Relaxed structures from a DFT study of these cases:
- solid Fe(C9H15O2)3 (C9H15O2 has SMILES CCCCC(C(C)=O)=C(C)[O-]); molecular crystal, hypothetical packing copied from the Co analogue
- gaseous Fe(C9H15O2)3 (C9H15O2 has SMILES CCCCC(C(C)=O)=C(C)[O-]); hypothetical packing copied from the Co analogue

They can include metastable forms, forms that only their symmetry keeps from distorting, and reference structures, such as a clean host or a free molecule. Many lattices were held, and may come from another functional.

A free molecule (27 C, 1 Fe, 45 H and 6 O atoms, net moment 1 μB), relaxed in rev-vdW-DF2:
79
pbc="F F F"
H 3.54 -0.98 -2.399
H 2.635 -0.075 -3.629
H 2.051 -1.682 -3.086
H 0.552 3.531 0.862
H 1.412 3.902 -0.666
H 2.322 3.33 0.744
H 3.416 -1.401 2.311
H 2.846 -1.487 4.007
H 3.375 0.066 3.331
H -1.893 1.295 4.399
H -2.001 -0.417 4.843
H -2.971 0.209 3.473
H -4.713 -0.189 -1.144
H -4.149 -0.871 -2.684
H -3.497 0.698 -2.103
H -0.827 -4.829 0.612
H -2.081 -5.086 -0.644
H -2.561 -4.686 1.018
H 3.512 5.392 -2.644
H 4.787 4.315 -2.029
H 5.06 5.255 -3.507
H 1.161 4.473 3.531
H 2.935 4.476 3.401
H 2.16 4.507 5.001
H -4.8 -4.427 -5.154
H -5.86 -5.771 -4.67
H -4.102 -5.891 -4.43
H 3.487 2.689 -1.117
H 3.892 1.327 -2.141
H 0.047 0.137 5.529
H 1.753 0.023 5.143
H -4.197 -3.969 -0.453
H -4.895 -2.527 -1.153
H 4.533 2.846 -4.067
H 3.341 3.962 -4.737
H 2.014 2.166 2.989
H 3.036 2.192 4.437
H -5.984 -3.923 -2.97
H -5.284 -5.376 -2.252
H 1.793 3.472 -2.812
H 2.144 2.068 -3.812
H 1.026 2.318 5.894
H -0.02 2.444 4.472
H -2.972 -4.431 -2.612
H -3.674 -2.981 -3.318
O 0.786 -0.919 -1.205
O 0.177 1.216 0.42
O 1.295 -0.965 1.349
O -1.337 -0.352 1.835
O -1.747 -0.194 -0.744
O -0.648 -2.462 0.366
C 1.702 -0.138 -1.655
C 1.151 1.785 -0.212
C 1.456 -0.61 2.582
C -0.905 -0.05 3.008
C -2.712 -0.984 -1.047
C -1.729 -3.014 -0.062
C 1.959 1.178 -1.195
C 0.453 -0.07 3.416
C -2.785 -2.361 -0.733
C 2.526 -0.747 -2.766
C 1.369 3.224 0.198
C 2.855 -0.875 3.092
C -2.006 0.28 3.99
C -3.832 -0.301 -1.798
C -1.802 -4.494 0.24
C 4.304 4.686 -2.946
C 2.087 4.086 3.986
C -4.961 -5.203 -4.388
C 3.059 1.989 -1.851
C 0.804 0.457 4.794
C -3.994 -3.162 -1.177
C 3.726 3.548 -3.789
C 2.08 2.559 4.02
C -5.097 -4.582 -2.998
C 2.601 2.772 -3.096
C 0.92 1.995 4.841
C -3.865 -3.78 -2.579
Fe -0.239 -0.608 0.335

A free molecule (27 C, 1 Fe, 45 H and 6 O atoms, net moment 5 μB), relaxed in rev-vdW-DF2:
79
pbc="F F F"
H 4.242 -0.609 -2.128
H 3.388 0.131 -3.495
H 2.958 -1.528 -2.961
H 0.427 3.482 0.74
H 1.333 3.962 -0.733
H 2.215 3.494 0.731
H 3.388 -1.684 2.714
H 2.688 -1.526 4.357
H 3.326 -0.094 3.529
H -1.961 1.402 3.995
H -2.162 -0.226 4.663
H -3.003 0.221 3.145
H -4.612 -0.272 -0.932
H -4.402 -1.024 -2.527
H -3.538 0.5 -2.13
H -0.746 -5.179 0.057
H -2.28 -5.342 -0.863
H -2.318 -4.942 0.866
H 3.31 5.718 -2.623
H 4.649 4.856 -1.832
H 4.951 5.801 -3.302
H 1.348 4.44 3.232
H 3.123 4.318 3.228
H 2.245 4.492 4.765
H -5.632 -4.51 -4.857
H -6.659 -5.804 -4.198
H -4.893 -6.011 -4.26
H 3.556 3.04 -1.023
H 4.238 1.736 -1.972
H -0.168 0.325 5.437
H 1.557 0.112 5.216
H -4.219 -4.118 -0.324
H -4.949 -2.635 -0.901
H 4.854 3.333 -3.839
H 3.589 4.242 -4.67
H 2.09 2.046 2.88
H 2.988 2.102 4.407
H -6.401 -3.959 -2.507
H -5.669 -5.452 -1.914
H 1.935 3.554 -2.891
H 2.587 2.209 -3.82
H 0.86 2.492 5.659
H -0.041 2.505 4.136
H -3.403 -4.63 -2.658
H -4.134 -3.139 -3.239
O 1.367 -0.883 -1.27
O 0.363 1.126 0.241
O 1.338 -1.299 1.538
O -1.245 -0.606 1.732
O -1.632 -0.504 -1.033
O -0.517 -2.781 -0.141
C 2.226 -0.01 -1.65
C 1.291 1.826 -0.296
C 1.444 -0.808 2.718
C -0.918 -0.149 2.885
C -2.691 -1.213 -1.176
C -1.668 -3.301 -0.367
C 2.256 1.335 -1.213
C 0.402 -0.135 3.405
C -2.794 -2.586 -0.843
C 3.261 -0.529 -2.625
C 1.316 3.279 0.13
C 2.791 -1.043 3.373
C -2.08 0.342 3.722
C -3.881 -0.465 -1.737
C -1.76 -4.782 -0.073
C 4.227 5.134 -2.81
C 2.213 4.019 3.77
C -5.698 -5.282 -4.074
C 3.298 2.28 -1.777
C 0.66 0.535 4.74
C -4.1 -3.318 -1.074
C 3.924 3.908 -3.673
C 2.097 2.499 3.887
C -5.567 -4.664 -2.682
C 2.861 2.979 -3.078
C 0.839 2.064 4.639
C -4.241 -3.933 -2.477
Fe -0.04 -0.866 0.13

A free molecule (27 C, 1 Fe, 45 H and 6 O atoms, net moment 3 μB), relaxed in rev-vdW-DF2:
79
pbc="F F F"
H 4.119 -0.752 -2.416
H 3.213 0.109 -3.678
H 2.737 -1.557 -3.206
H 0.623 3.38 0.815
H 1.489 3.883 -0.674
H 2.407 3.324 0.737
H 3.609 -1.389 2.673
H 2.831 -1.468 4.284
H 3.325 0.101 3.622
H -2.105 1.089 3.844
H -2.139 -0.567 4.476
H -2.969 -0.182 2.934
H -4.466 -0.093 -1.021
H -4.294 -0.915 -2.584
H -3.415 0.62 -2.275
H -0.638 -4.979 0.144
H -2.191 -5.164 -0.736
H -2.188 -4.683 0.975
H 3.419 5.637 -2.604
H 4.773 4.69 -1.945
H 5.01 5.683 -3.395
H 0.891 4.375 3.403
H 2.667 4.459 3.475
H 1.713 4.48 4.975
H -5.669 -4.483 -4.651
H -6.682 -5.734 -3.895
H -4.922 -5.962 -4.011
H 3.65 2.894 -1.127
H 4.221 1.606 -2.165
H -0.25 0.033 5.369
H 1.495 0 5.208
H -4.097 -3.882 -0.197
H -4.818 -2.419 -0.831
H 4.772 3.246 -4.019
H 3.492 4.238 -4.721
H 1.914 2.098 3.016
H 2.745 2.202 4.577
H -6.342 -3.814 -2.304
H -5.604 -5.285 -1.667
H 1.934 3.541 -2.863
H 2.468 2.21 -3.883
H 0.56 2.272 5.767
H -0.299 2.294 4.22
H -3.359 -4.529 -2.527
H -4.093 -3.062 -3.162
O 1.339 -0.968 -1.358
O 0.457 1.061 0.261
O 1.555 -1.176 1.447
O -1.104 -0.675 1.543
O -1.476 -0.364 -1.208
O -0.367 -2.621 -0.154
C 2.179 -0.083 -1.767
C 1.389 1.737 -0.317
C 1.573 -0.755 2.654
C -0.845 -0.3 2.75
C -2.549 -1.05 -1.265
C -1.548 -3.111 -0.349
C 2.28 1.245 -1.294
C 0.439 -0.235 3.337
C -2.663 -2.405 -0.84
C 3.112 -0.595 -2.84
C 1.479 3.169 0.162
C 2.913 -0.885 3.354
C -2.087 0.028 3.551
C -3.753 -0.323 -1.831
C -1.65 -4.575 0.017
C 4.295 5.026 -2.878
C 1.776 4.039 3.967
C -5.712 -5.217 -3.83
C 3.317 2.175 -1.892
C 0.578 0.367 4.721
C -3.987 -3.126 -0.992
C 3.881 3.849 -3.765
C 1.833 2.514 4.036
C -5.523 -4.536 -2.476
C 2.822 2.939 -3.133
C 0.608 1.91 4.723
C -4.183 -3.812 -2.355
Fe 0.085 -0.797 0.064

The crystal (Fe(C9H15O2)3, net moment 10 μB), relaxed in rev-vdW-DF2 with the lattice free:
{"group": "P-1", "cell": {"a": 7.843, "b": 11.797, "c": 15.367, "alpha": 83.35, "beta": 77.61, "gamma": 80.17}, "sites": [["C", "2i", 0.0013, 0.8605, 0.7842], ["C", "2i", 0.0138, 0.2841, 0.5307], ["C", "2i", 0.0153, 0.5136, 0.794], ["C", "2i", 0.0592, 0.1617, 0.1227], ["C", "2i", 0.0639, 0.7693, 0.9343], ["C", "2i", 0.0682, 0.6431, 0.5432], ["C", "2i", 0.1102, 0.145, 0.7584], ["C", "2i", 0.1294, 0.4534, 0.1254], ["C", "2i", 0.1429, 0.4051, 0.8138], ["C", "2i", 0.1823, 0.8415, 0.9651], ["C", "2i", 0.1873, 0.8162, 0.7397], ["C", "2i", 0.2167, 0.2523, 0.506], ["C", "2i", 0.2308, 0.1141, 0.0799], ["C", "2i", 0.2411, 0.0004, 0.5387], ["C", "2i", 0.2678, 0.3609, 0.7291], ["C", "2i", 0.2694, 0.6156, 0.5181], ["C", "2i", 0.281, 0.1771, 0.4282], ["C", "2i", 0.2826, 0.0559, 0.4447], ["C", "2i", 0.2846, 0.1267, 0.9794], ["C", "2i", 0.2976, 0.7713, 0.0271], ["C", "2i", 0.3038, 0.1428, 0.757], ["C", "2i", 0.3485, 0.2262, 0.3416], ["C", "2i", 0.3686, 0.6469, 0.2494], ["C", "2i", 0.3743, 0.3517, 0.3264], ["C", "2i", 0.3811, 0.2453, 0.7435], ["C", "2i", 0.438, 0.6797, 0.9799], ["C", "2i", 0.4408, 0.7578, 0.2496], ["Fe", "2i", 0.35, 0.015, 0.2503], ["H", "2i", 0.0127, 0.5612, 0.5593], ["H", "2i", 0.0136, 0.2732, 0.0061], ["H", "2i", 0.0205, 0.6682, 0.4083], ["H", "2i", 0.0298, 0.6891, 0.6048], ["H", "2i", 0.0412, 0.2287, 0.7366], ["H", "2i", 0.0425, 0.1191, 0.8267], ["H", "2i", 0.0461, 0.501, 0.2614], ["H", "2i", 0.0477, 0.7953, 0.4509], ["H", "2i", 0.0664, 0.3364, 0.8477], ["H", "2i", 0.0726, 0.4441, 0.0672], ["H", "2i", 0.0899, 0.5862, 0.7687], ["H", "2i", 0.0942, 0.0798, 0.7162], ["H", "2i", 0.0975, 0.9141, 0.0002], ["H", "2i", 0.1019, 0.0255, 0.5712], ["H", "2i", 0.1471, 0.698, 0.8978], ["H", "2i", 0.1797, 0.1112, 0.947], ["H", "2i", 0.1878, 0.3554, 0.679], ["H", "2i", 0.1898, 0.8037, 0.6696], ["H", "2i", 0.2114, 0.3709, 0.1401], ["H", "2i", 0.2118, 0.7301, 0.0845], ["H", "2i", 0.2164, 0.5201, 0.1052], ["H", "2i", 0.2207, 0.4219, 0.862], ["H", "2i", 0.2391, 0.6677, 0.2304], ["H", "2i", 0.2449, 0.7359, 0.773], ["H", "2i", 0.2495, 0.4095, 0.3467], ["H", "2i", 0.2648, 0.2084, 0.5656], ["H", "2i", 0.2659, 0.9064, 0.5357], ["H", "2i", 0.2666, 0.8811, 0.9063], ["H", "2i", 0.2728, 0.8813, 0.7406], ["H", "2i", 0.2752, 0.3328, 0.4915], ["H", "2i", 0.3113, 0.5622, 0.4607], ["H", "2i", 0.3114, 0.2154, 0.9565], ["H", "2i", 0.324, 0.0242, 0.5813], ["H", "2i", 0.325, 0.5669, 0.5739], ["H", "2i", 0.3302, 0.6951, 0.4993], ["H", "2i", 0.3521, 0.4267, 0.6987], ["H", "2i", 0.3521, 0.6009, 0.3166], ["H", "2i", 0.3613, 0.8306, 0.0556], ["H", "2i", 0.3793, 0.6123, 0.9576], ["H", "2i", 0.4045, 0.0659, 0.9571], ["H", "2i", 0.4262, 0.3714, 0.255], ["H", "2i", 0.4569, 0.5878, 0.2029], ["H", "2i", 0.4681, 0.3694, 0.3655], ["H", "2i", 0.4727, 0.3646, 0.976], ["H", "2i", 0.4812, 0.2801, 0.0797], ["O", "2i", 0.0908, 0.0762, 0.2687], ["O", "2i", 0.3243, 0.9843, 0.3838], ["O", "2i", 0.3296, 0.8502, 0.2421], ["O", "2i", 0.3509, 0.0589, 0.1209], ["O", "2i", 0.3877, 0.0412, 0.7723], ["O", "2i", 0.3993, 0.1708, 0.271]]}

A free molecule (27 C, 1 Fe, 45 H and 6 O atoms, net moment 5 μB), relaxed in rev-vdW-DF2:
79
pbc="F F F"
H 0.069 0.841 -5.093
H -1.407 1.825 -5.139
H -1.527 0.049 -4.928
H -0.087 3.583 0.589
H -0.697 4.472 -0.838
H 1.007 3.995 -0.77
H 2.749 -1.357 -2.111
H 3.605 -1.751 -0.585
H 3.565 -0.077 -1.168
H -0.575 -0.42 3.629
H 0.956 0.507 3.594
H 1.001 -1.26 3.728
H -4.678 -0.63 2.646
H -5.869 -1.104 1.418
H -5.05 0.489 1.304
H -1.882 -4.741 -1.334
H -3.553 -4.976 -0.724
H -2.185 -5.083 0.395
H 4.371 1.743 -2.649
H 4.466 0.736 -4.113
H 4.593 2.507 -4.236
H 2.681 4.099 1.273
H 3.738 4.18 -0.157
H 4.435 3.875 1.451
H -2.375 -3.933 5.503
H -1.709 -2.284 5.536
H -1.02 -3.5 4.436
H 0.167 3.154 -4.41
H 0.183 4.224 -3.022
H 2.955 -0.58 2.743
H 3.809 -0.529 1.214
H -5.139 -3.015 2.075
H -4.549 -4.387 1.154
H 2.075 0.933 -3.373
H 2.299 1.729 -4.939
H 2.554 1.96 -0.084
H 4.302 1.743 0.108
H -3.859 -2.301 4.242
H -2.499 -1.907 3.172
H 2.335 3.166 -2.23
H 2.46 3.952 -3.808
H 4.024 1.575 2.586
H 2.284 1.854 2.417
H -2.39 -4.333 2.475
H -3.829 -4.663 3.452
O -1.502 0.125 -2.535
O -0.882 1.497 -0.321
O 0.624 -0.939 -1.082
O -0.704 -0.795 1.248
O -3.153 -0.269 0.045
O -1.884 -2.356 -1.013
C -0.893 1.067 -3.165
C -0.395 2.357 -1.133
C 1.672 -0.778 -0.362
C 0.448 -0.548 1.756
C -3.798 -1.14 0.738
C -2.639 -3.063 -0.255
C -0.265 2.168 -2.537
C 1.657 -0.461 1.021
C -3.532 -2.53 0.713
C -0.943 0.941 -4.672
C -0.01 3.678 -0.501
C 2.978 -1.005 -1.098
C 0.459 -0.418 3.266
C -4.922 -0.567 1.573
C -2.562 -4.555 -0.494
C 4.08 1.685 -3.711
C 3.573 3.658 0.799
C -1.96 -3.128 4.875
C 0.471 3.212 -3.354
C 2.941 -0.11 1.746
C -4.221 -3.473 1.676
C 2.563 1.792 -3.867
C 3.4 2.153 0.6
C -2.943 -2.714 3.781
C 2.007 3.09 -3.283
C 3.162 1.408 1.914
C -3.32 -3.877 2.863
Fe -1.304 -0.47 -0.664
